{"compound": "hydroxylated w-ZnO(10-10), 3.0 OH_t + 3.0 OH_b + 3.0 H2O per nm²", "system": "surface Zn atom (bonded to 3 O, and to Cl of the adsorbate; 1.6 Å below the adsorbate-free surface's top heavy atom) beside reacted MoO2Cl2 (split into ClHMoO3 (with OH from the slab, with no bond to the surface) and Cl (on Zn)), surface coverage 0.75 nm⁻²", "method": "r2SCAN ΔSCF on r2SCAN+rVV10 geometries", "remark": "its lab check passed, but had no case like this; its calibration, in a metal, may not carry over; other products may be lower", "Zn 2p3/2 binding energy (referenced to the vacuum level of the adsorbate-free surface, calibrated to one measured line) [eV]": 1026.27}